Computed values

We ran r2SCAN+rVV10 on a freestanding HfO$_{2}$ membrane with (100) faces and 3 cation layers, derived from the polar oIII polymorph (Pca2_1) (polar along c, both faces bare) (remark: not checked against measurements; it may have no barrier to the lower form; only metastable; the k-mesh can miss a band edge) and found that its ionisation energy (mean of both faces) is 6.91 eV, its electron affinity (mean of both faces) is 3.25 eV and its calculated band gap (counting any surface states) is 3.65 eV.
We ran r2SCAN on an O atom (bonded to 1 In, 2 Ga and 1 Zn; 3.30 Å from the defect) at an O vacancy holding one H (charge -1; as H on metal; the missing O was bonded to 2 In and 2 Zn; nearest metals In at 1.5 Å, In at 2.1 Å, Zn at 2.5 Å, Zn at 2.6 Å and Ga at 3.9 Å) in amorphous InGaZnO4 of low density (5.24 g/cm³) (remark: such values missed their lab check; a learned potential made the glass; metals trap two of the electrons, and in HSE06 such forms are almost never as stable as charge +1) and found that its quadrupole coupling C_Q of ¹⁷O is 1.30 MHz and its field-gradient asymmetry η is 0.53.
We ran rev-vdW-DF2 on a 6-atom Ti cluster on Si(111), with one CH3 on each top Si atom (lowest form found, unreacted with the surface) (remark: the same calculation in r2SCAN+rVV10 missed its lab check; may include a change of the surface itself; rests on an intact structure that is metastable against reacting with the surface) and found that its energy per atom relative to the bulk metal is 2.31 eV, its binding energy per atom against free atoms (positive if bound) is 3.08 eV, its energy to split into adsorbed clusters of 4 and 2 atoms is 3.79 eV and its energy to split into adsorbed clusters of 3 and 3 atoms is 5.40 eV.
When Mo at the Σ5 (310)[001] symmetric tilt grain boundary in fcc Cu (substituting for Cu, 1.24 solute atoms per nm²) is calculated with PBEsol + Landauer transport (remark: the same calculation in r2SCAN missed its lab check on pure metals' clean boundaries; what a magnetic solute adds depends strongly on the functional; the functionals differ on the solute's moment; may not be converged; its magnetic state is unsure), the specific resistance of one spin channel alone (spin up) is 0.832 fΩ m² and the specific resistance of one spin channel alone (spin down) is 0.832 fΩ m².
When the reaction O-H* + InMe3 → O-InMe2* + CH4 (first ligand exchange) on OH-terminated amorphous SiO$_{2}$ (4.1 OH nm⁻²) (A$_{cell}$ = 1.45 nm²) is calculated with transition-state theory on r2SCAN+rVV10 (remark: this method missed its lab check on barriers; one patch of a glass that a learned potential made), the log10 of the rate constant of crossing the barrier in s⁻¹ (from the adsorbed state, 100 °C) is 11.3, the log10 of the rate constant of crossing the barrier in s⁻¹ (from the adsorbed state, 200 °C) is 11.6, the log10 of the rate constant of crossing the barrier in s⁻¹ (from the adsorbed state, 300 °C) is 11.8 and the log10 of the rate constant of crossing the barrier in s⁻¹ (from the adsorbed state, 400 °C) is 11.9.
We ran r2SCAN on an O atom (bonded to 2 In and 1 Ga; 3.73 Å from the defect) at an O vacancy (charge 0; the missing O was bonded to 1 In and 2 Ga; nearest metals Ga at 2.0 Å, In at 2.0 Å, Ga at 2.7 Å, Ga at 3.2 Å and In at 3.5 Å) in amorphous oxide of In and Ga in the atomic ratio 3:1 (remark: such values missed their lab check; a learned potential made the glass) and found that its quadrupole coupling C_Q of ¹⁷O is 4.53 MHz and its field-gradient asymmetry η is 0.56.
We ran r2SCAN+rVV10 on the reaction Al(PMe3)2* + 3 F* → Al vacancy + AlF3(PMe3)2(g) at a top Al atom (originally bonded to 2 O and 2 F) on a-Al$_{2}$O$_{3}$ surface, F surface density 7.2 nm⁻² (1.11 nm² slab cell) (remark: not checked against measurements; a state may be metastable; crowded by its periodic images; one patch of a glass that a learned potential made; the surface is metastable, as it has a lower form) and found that its desorption energy of the etch product is 2.89 eV.
We ran PBE0-D3(BJ)//ωB97X-D3(BJ) on the gas-phase dissociative electron attachment e⁻ + AcOnBu → CH3CH2CH2CH2OCO + CH3⁻ (parent molecule: butyl acetate) (remark: not checked against measurements) and found that its thermochemical threshold energy at 0 K is 4.00 eV.
We ran r2SCAN on w-AlN:In with In at 16.7% of cation sites ((0001) film, +3% biaxial strain, Al$_{40}$In$_{8}$N$_{48}$ SQS cell, homogeneous polarization switching via the h-BN-like structure) (remark: not checked against measurements) and found that its switching barrier is 309.0 meV per formula unit, its energy of the reversed state relative to the start, with the dopants left in place is 0.1 meV per formula unit and its spontaneous polarization (half the charge switched along c) is 116.9 μC/cm².
When Ru(OH)* → RuO* + H* on the Al-terminated RuAl(100) surface is calculated with r2SCAN+rVV10//rev-vdW-DF2 (remark: the same calculation in rev-vdW-DF2 missed its lab check), the activation barrier from the adsorbed reactant is 0.95 eV.
When Mo(CO)6 adsorbed on a full inhibitor layer of butyltrihydroxysilane (bound by Si(nBu)(OH)3 + NH2* → SiC4H11O3* + NH3; 3.4 per nm²) on amorphous Si3N4 with 4.3 NH2 and 4.3 NH per nm² (1.16 nm² cell, gas at 10 Pa) is calculated with transition-state theory on r2SCAN+rVV10 (remark: not checked against measurements; one patch of a glass that a learned potential made; the slab has a lower form; with estimated vibrations), the log10 of the equilibrium fractional coverage by the intact molecule, ignoring reactions (250 °C) is -8.7.
When the elementary step cyclo[C(CH$_{2}$CH$_{3}$)CH$_{2}$CH$_{2}$CH$_{2}$CH$_{2}$CH]* → cyclo[C(CH$_{2}$CH$_{3}$)CH$_{2}$CH$_{2}$CH$_{2}$CHCH]* + H* on the Ru(10$\bar{1}$1) surface is calculated with RPBE//rev-vdW-DF2 (remark: the reactant is unbound in this method, so this means little), the activation barrier from the adsorbed reactant is 0.25 eV.
When a surface Si atom (bonded to 2 Si and 2 Ti, and to N of the adsorbate; 1.1 Å above the adsorbate-free surface's top heavy atom) beside reacted Sn(NMe2)4 (split into C2H6NSn (on Si and Ti), 2 × C2H6N (on Ti) and C2H6N (on Si)) on clean (001)-oriented C54 TiSi$_{2}$ surface (surface coverage 0.64 nm⁻²) is calculated with r2SCAN+rVV10 (remark: the thin slab distorts; the surface is metastable, as it has a lower form; other products may be lower), the shortest bond length Si-Si is 2.36 Å, the longest bond length Si-Si is 2.45 Å, the shortest bond length Si-Ti is 2.63 Å, the longest bond length Si-Ti is 2.80 Å and the bond length Si-N (to the adsorbate) is 1.74 Å.
When a single Ti adatom at a close-packed step of Mo(110) is calculated with r2SCAN+rVV10 (remark: the slab's magnetism may be an artefact), the energy at the step's foot relative to the terrace is -0.730 eV.
We ran r2SCAN+rVV10 on the Rh(001)/Pca2_1-Hf$_{0.5}$Zr$_{0.5}$O$_{2}$(001)/Rh(001) junction in short circuit (8 cation planes thick, ordered alloy, fcc Rh strained to fit the film, abrupt single-domain model, polarization counted from cubic fluorite, at the interface that the polarization points toward) (remark: not checked against measurements; the electrode is strained by up to 6.2%; an electrode reconstructed) and found that its areal density of contacts from the film's Hf to the electrode's Rh is 15.1 per nm², its shortest length of contacts from the film's Hf to the electrode's Rh is 2.81 Å and its mean length of contacts from the film's Hf to the electrode's Rh is 3.06 Å.
We ran r2SCAN+rVV10 with PBEsol's Born charges and ε∞ on TiO$_{2}$ (rutile) ((111) film at 50% of the full misfit strain on WO$_{2}$, space group C2/c, ideal rutile axes with a ≤ b, single domain, T = 0 K, constant strain) (remark: this method missed its lab check; undoped rutile TiO2 comes out much too soft) and found that its permittivity between fields of ±1 MV/cm (normal to the film) is 155, its polarization induced by 1 MV/cm (normal to the film) is 13.59 μC/cm² and its energy density stored at 1 MV/cm (normal to the film) is 6.57 J/cm³.